{"formula": "Al2SeS", "sg": "P63mc", "xc": "PET-OMAD-S+D3(BJ) (machine-learned potential)", "lowest ω_opt(Γ) (< 0 if imaginary) [cm-1]": 30.17}
{"formula": "Ir2Pd (100) surface", "sg": "I4/mmm", "case": "film thickness 5.5 Å", "xc": "PBE", "E_surf [J/m2]": 2.5}
{"formula": "CsI", "sg": "Fm-3m", "case": "(001) surface, 7.6 Å film", "xc": "PBE", "E_surf [J/m2]": 0.1}
{"formula": "SnBiSbTe4", "sg": "R3m", "xc": "HSE03", "theoretical minimum direct band gap [eV]": 0.384}
{"formula": "Ta3MoCo2 (110) surface", "sg": "Fmm2", "case": "film thickness 6.4 Å", "xc": "PBEsol", "density of states N(E) averaged over approximately EF ± 0.2 eV [states/eV per atom]": 1.164}
{"formula": "cadmium(II) selenide (110) surface", "sg": "Fm-3m", "case": "film thickness 16.0 Å", "xc": "RPBE", "remark": "doubtful", "density of states N(E) averaged over approximately EF ± 0.2 eV [states/eV per atom]": 0.125}
{"formula": "fluorite-type strontium dichloride (110) surface", "case": "film thickness 7.3 Å", "xc": "SCAN", "remark": "doubtful: it includes the strain energy of another functional's geometry", "E_surf [J/m2]": 0.4}
{"formula": "Ir3Rh", "sg": "C2/m", "xc": "PET-OMat-S (machine-learned potential)", "ΔHf [eV/atom]": 0.0}
{"formula": "indium metal (110) surface", "sg": "Im-3m", "case": "film thickness 13.1 Å", "xc": "LDA", "remark": "doubtful", "density of states N(E) averaged over approximately EF ± 0.2 eV [states/eV per atom]": 0.514}
{"formula": "nickel monosilicide", "case": "(001) slab, slab thickness of about 11 Å", "xc": "PBEsol", "work function φ [eV]": 4.5}
{"formula": "TaBi", "sg": "I41md", "xc": "PBE", "V/N [Å^3/atom]": 23}
{"formula": "Cd3Se2S", "sg": "Cmc21", "xc": "LDA", "theoretical Eg [eV]": 0.8}
{"formula": "Mg2SnSiN4", "sg": "Pc", "case": "Mg_{i}×, 32 atoms per supercell, pure elements as reference", "xc": "PBEsol", "defect formation enthalpy ΔHf [eV]": 3.1}
{"formula": "GeSiC2", "sg": "R3m", "case": "C_{i}×, cell size N_atoms = 28", "xc": "PBEsol", "total spin moment ms of the cell [μB]": 2, "maximum local spin moment [μB]": 0.350}
{"formula": "MnNiTi2O6", "sg": "R3", "case": "Mn_{Ni}×, 40 atoms per supercell, pure elements as reference", "xc": "PBE", "defect formation enthalpy ΔHf [eV]": -1.6}
{"formula": "Al3InAsSb3 (11-20) surface", "sg": "R3m", "case": "film thickness 17.3 Å", "xc": "HSEsol", "E_vac − E_VBM [eV]": 5.1}
{"formula": "NaSnBi2", "sg": "P4/mmm", "xc": "revTPSS", "density of states N(E) averaged over approximately EF ± 0.4 eV [states/eV per atom]": 0.480}
{"formula": "SrCa2F6 (100) surface", "sg": "I4/mmm", "case": "film thickness 7.8 Å", "xc": "PBEsol", "E_surf [J/m2]": 0.6}
{"formula": "beta-trisilicon tetranitride", "xc": "r2SCAN0", "theoretical max. energy gap near EF [eV]": 6.992, "theoretical HOMO-LUMO gap [eV]": 6.992, "measured": "Si3N4 (amorphous): band gap = 5.0 eV (298 K)"}
{"formula": "rhombohedral Bi2Se3", "sg": "R-3m", "case": "sheet, 1 layer", "xc": "HSE06@PBE", "conduction band minimum below the vacuum level [eV]": 4.8}
{"formula": "Sc3Sb3Se2STe6", "case": "ultrathin sheet", "xc": "PBEsol", "remark": "doubtful: the cell and its end members may not have kept one structure", "alloy formation energy referenced to the corresponding ScSbSeTe2 and ScSbSTe2 sheets [meV atom⁻¹]": 0.805}
{"formula": "GeSb2Se2Te2", "case": "Ge_{Se}× (next to 3 Sb) in a sheet, 28 atoms per supercell, pure elements as reference", "xc": "PET-OMAD-S (machine-learned potential)", "defect formation enthalpy ΔHf [eV]": 1.2}
{"formula": "KAg", "sg": "P4/mmm", "xc": "LDA", "V/N [Å^3/atom]": 27}
{"formula": "AuSn2In2", "sg": "C2", "case": "Li_{Au} (site 1 of 2), 1 of 6 replaced", "xc": "PBEsol", "density of states N(E) averaged over approximately EF ± 0.4 eV [states/eV per atom]": 0.416}